DFT-r2SCAN run on (010) HfNa₂O₄Zn surface [C2/m, #12], film thickness 4.7 Å finished: mean distance to the nearest neighbour = 2.041 Å, distance between the film's outermost nuclei = 3.655 Å, shortest distance between two atoms = 1.898 Å
DFT-PBE run on SrMg2N2 [P-3m1], (11-20) surface, 5.5 Å film finished: mean distance to the nearest neighbour = 2.203 Å, distance between the film's outermost nuclei = 3.873 Å, shortest distance between two atoms = 2.053 Å
DFT (LDA) run on LaY [P-6m2], (11-20) surface, 10.7 Å film finished: mean distance to the nearest neighbour = 3.404 Å, distance between the film's outermost nuclei = 8.975 Å, shortest distance between two atoms = 3.393 Å
DFT-PBE run on LuAuGe [P63mc], (11-20) surface, 4.4 Å film finished: mean distance to the nearest neighbour = 2.769 Å, distance between the film's outermost nuclei = 2.595 Å, shortest distance between two atoms = 2.706 Å
DFT-PBE run on iron dichloride (FeCl₂) [P4₂/mnm, #136], (100) face, film thickness 11.9 Å (remark: not the ground state) finished: mean distance to the nearest neighbour = 2.368 Å, distance between the film's outermost nuclei = 11.94 Å, shortest distance between two atoms = 2.362 Å
DFT-PBEsol run on (010) Pt₃S₂Se₄ surface [C2/m, #12], film thickness 3.7 Å finished: mean distance to the nearest neighbour = 2.336 Å, distance between the film's outermost nuclei = 2.943 Å, shortest distance between two atoms = 2.253 Å
DFT-PBE run on (0001) β-trigermanium tetranitride surface, film thickness 4.7 Å finished: mean distance to the nearest neighbour = 1.802 Å, distance between the film's outermost nuclei = 3.830 Å, shortest distance between two atoms = 1.744 Å
DFT-PBEsol run on OsGa3 [P42/mnm], (001) surface, 13.5 Å film finished: mean distance to the nearest neighbour = 2.461 Å, distance between the film's outermost nuclei = 13.04 Å, shortest distance between two atoms = 2.428 Å
DFT-PBEsol run on CdZn4Te5 [R3m], (11-20) surface, 8.7 Å film finished: mean distance to the nearest neighbour = 2.612 Å, distance between the film's outermost nuclei = 7.552 Å, shortest distance between two atoms = 2.582 Å
DFT-PBE run on Ni2GeSi [Pmm2], (110) surface, 4.6 Å film finished: mean distance to the nearest neighbour = 2.350 Å, distance between the film's outermost nuclei = 2.662 Å, shortest distance between two atoms = 2.317 Å
DFT-PBE run on ZrO2, (100) film, about 9 Å thick, with Ti for the outermost Zr finished: mean distance to the nearest neighbour = 1.977 Å, height between the outermost atoms = 7.198 Å, distance from a replaced site to the nearest atom of the rest of the film = 1.863 Å
DFT-PBE run on indium mononitride (InN), (11-20) face, film thickness 5.4 Å finished: mean distance to the nearest neighbour = 2.110 Å, distance between the film's outermost nuclei = 3.669 Å, shortest distance between two atoms = 2.082 Å
DFT-PBE run on ordered Bi₂Te₀.₅S₂.₅, ultrathin sheet finished: mean distance to the nearest neighbour = 2.819 Å, height between the outermost atoms = 7.041 Å, lattice constant a = 4.118 Å, lattice constant b = 7.124 Å, mean distance from Te to its 3 nearest neighbours = 3.164 Å, mean distance from S to its 3 nearest neighbours = 2.816 Å
PBE+D3(BJ) run on ReSSe [P-3m1, #164], ultrathin sheet, 4L finished: mean distance to the nearest neighbour = 2.439 Å, height between the outermost atoms = 22.43 Å, mean spacing of the layers = 6.302 Å
PBE+D3(BJ) run on MoSSe [Cm, #8], ultrathin sheet, 1L finished: mean distance to the nearest neighbour = 2.442 Å, height between the outermost atoms = 3.532 Å, lattice constant a = 3.216 Å, lattice constant b = 11.12 Å
DFT-PBE run on Pd2TeS3 [P21], (001) surface, 12.4 Å film (remark: doubtful: the cells may differ in a second way, such as a distortion that only some of them made, so their differences needn't come from the stated change) finished: mean distance to the nearest neighbour = 2.335 Å, distance between the film's outermost nuclei = 11.78 Å, shortest distance between two atoms = 2.094 Å
DFT-PBEsol run on (11-20) ordered PbS₀.₅Se₀.₅ surface [R-3m, #166], film thickness 4.3 Å finished: mean distance to the nearest neighbour = 2.723 Å, distance between the film's outermost nuclei = 2.006 Å, shortest distance between two atoms = 2.692 Å
DFT-PBE run on Na2Zn [I4/mcm], (101) surface, 11.2 Å film finished: mean distance to the nearest neighbour = 2.928 Å, distance between the film's outermost nuclei = 9.767 Å, shortest distance between two atoms = 2.562 Å
DFT (LDA) run on titanium monosilicide (TiSi), (010) thin film, approximately 10 Å thick, with Mo on the outermost Ti sites finished: mean distance to the nearest neighbour = 2.601 Å, height between the outermost atoms = 8.228 Å, distance from a replaced site to the nearest atom of the rest of the film = 2.601 Å
DFT-PBEsol run on (11-20) PbSb2O6-type calcium metaantimonate surface [P-31m, #162], film thickness 5.3 Å finished: mean distance to the nearest neighbour = 1.963 Å, distance between the film's outermost nuclei = 4.568 Å, shortest distance between two atoms = 1.858 Å
DFT-PBE run on Nb2CN [P3m1], (11-20) surface, 9.9 Å film finished: mean distance to the nearest neighbour = 2.022 Å, distance between the film's outermost nuclei = 8.288 Å, shortest distance between two atoms = 1.977 Å
DFT-PBE run on (010) ordered Hf₀.₅Zr₀.₅O₂ surface [P2₁/m, #11], film thickness 3.6 Å finished: mean distance to the nearest neighbour = 1.996 Å, distance between the film's outermost nuclei = 1.925 Å, shortest distance between two atoms = 1.993 Å
DFT-PBE run on (10-10) As₂S₆TiTl₂ surface [P-3, #147], film thickness 17.2 Å finished: mean distance to the nearest neighbour = 2.411 Å, distance between the film's outermost nuclei = 15.63 Å, shortest distance between two atoms = 2.205 Å
DFT-PBEsol run on (110) β1-NiZn surface, film thickness 7.5 Å finished: mean distance to the nearest neighbour = 2.445 Å, distance between the film's outermost nuclei = 5.815 Å, shortest distance between two atoms = 2.407 Å
DFT-PBE run on (010) Al₅In surface [C2/m, #12], film thickness 13.6 Å finished: mean distance to the nearest neighbour = 2.873 Å, distance between the film's outermost nuclei = 11.79 Å, shortest distance between two atoms = 2.850 Å
DFT-PBE run on CdZnTe2 [P3m1], (11-20) surface, 4.5 Å film finished: mean distance to the nearest neighbour = 2.641 Å, distance between the film's outermost nuclei = 2.916 Å, shortest distance between two atoms = 2.593 Å
DFT-PBEsol run on (11-20) Pb₄Se₄SnTe surface [R3m, #160], film thickness 4.3 Å finished: mean distance to the nearest neighbour = 2.808 Å, distance between the film's outermost nuclei = 2.332 Å, shortest distance between two atoms = 2.714 Å
DFT-PBEsol run on Al₂CuIr, (110) thin film, approximately 8 Å thick, with Co on the outermost Al sites finished: mean distance to the nearest neighbour = 2.466 Å, height between the outermost atoms = 6.347 Å, distance from a replaced site to the nearest atom of the rest of the film = 2.482 Å
PBE+D3(BJ) run on WVS4 [C2/m], sheet, 2 layers finished: mean distance to the nearest neighbour = 2.362 Å, height between the outermost atoms = 8.986 Å, mean spacing of the layers = 5.918 Å
DFT-PBEsol run on (110) ordered Ge₀.₅Si₀.₅O₂ surface [I4₁md, #109], film thickness 6.5 Å finished: mean distance to the nearest neighbour = 1.764 Å, distance between the film's outermost nuclei = 6.188 Å, shortest distance between two atoms = 1.704 Å
DFT-r2SCAN run on (11-20) WZ gallium monoarsenide surface, film thickness 8.1 Å finished: mean distance to the nearest neighbour = 2.423 Å, distance between the film's outermost nuclei = 6.420 Å, shortest distance between two atoms = 2.403 Å
DFT-PBEsol run on (100) MoSi2-type PdTi₂ surface [I4/mmm, #139], film thickness 4.6 Å finished: mean distance to the nearest neighbour = 2.674 Å, distance between the film's outermost nuclei = 3.240 Å, shortest distance between two atoms = 2.644 Å